First-principles data

| Formula | Symmetry | Case | Theory | Remark | Result |
|---|---|---|---|---|---|
| Sb2AsTe | No. 12 | [010]–[100] shear strain: +4.5% | HISS | - | calculated E_gap 0.00 eV |
| orthorhombic antiperovskite Sr3SiO | - | -2.4% (001) biaxial strain | DFT (PBEsol) | - | elastic strain energy 9.140 meV atom⁻¹; mean in-plane stress σ_∥ (positive = tensile) -2.493 GPa |
| C8H6N2O2S4 | No. 2 | under an applied pressure of 1 GPa | r²SCAN+rVV10 | - | electron band mass 0.90 m0 |
| TcAuF6 | R-3 | - | r2SCAN meta-GGA | doubtful: two programs disagree under PBEsol | cell volume per atom 14.2 A^3/atom |
| MgCd2HgSTe3 | No. 6 | - | DFT-LDA | doubtful: the gap is so narrow that the bands may be crossed or inverted | calculated lowest direct bandgap 0.098 eV |
| CoNi2Pd | No. 123 | +1% (001) biaxial strain | EAM (force field) | - | elastic strain energy 0.920 meV atom⁻¹; mean in-plane stress σ_∥ (positive = tensile) 1.182 GPa |
| Hf6RhGa2 | No. 189 | - | r2SCAN meta-GGA | - | E_form -0.51 eV/atom |
| Sc5InTe4 | No. 87 | under an applied pressure of 0.5 GPa | PET-OMat-S (machine-learned potential) | - | cell volume per atom 25.5 A^3/atom |
| Co3PtNi2 | No. 10 | - | DFT-LDA | - | magnetic moment per atom 1.10 Bohr magnetons per atom |
| La3Pd4Cu4 | Immm | - | DFT (PBEsol) | - | average DOS within approximately ±0.4 eV of the Fermi level 0.455 states/eV per atom |
| ScHfPt4Si2 | No. 38 | - | SevenNet-0 (machine-learned potential) | - | Hill-averaged shear modulus G_H 33.77 GPa; modulus of elasticity (Hill average) 95.65 GPa; Poisson's ratio (Voigt–Reuss–Hill average) 0.416; speed of sound (longitudinal, polycrystalline) 4.155 km s⁻¹; polycrystalline transverse sound velocity 1.576 km s⁻¹; θ_D from elastic constants 210.4 K |
| Sr5CaAl4 | No. 123 | - | PET-OMat-S (machine-learned potential) | - | Hill-averaged shear modulus G_H 13.51 GPa; modulus of elasticity (Hill average) 33.66 GPa; C11 34.00 GPa; C12 16.50 GPa; C13 18.33 GPa; C33 25.79 GPa |
| Ag3NO4 | No. 215 | - | optPBE-vdW | - | incompressibility 82 GPa |
| Mg2Hg3Se4Te | Imm2 | - | r2SCAN meta-GGA | - | cell volume per atom 29.5 A^3/atom |
| GaAlB2P4 | P3m1 | - | RPA@r²SCAN | - | E_form -0.30 eV/atom |
| LiMg2AlSe4 | No. 82 | - | SevenNet-l3i5 (machine-learned potential) | without LO-TO splitting | highest phonon wavenumber at q = 0 (without LO–TO splitting) 361 cm-1 |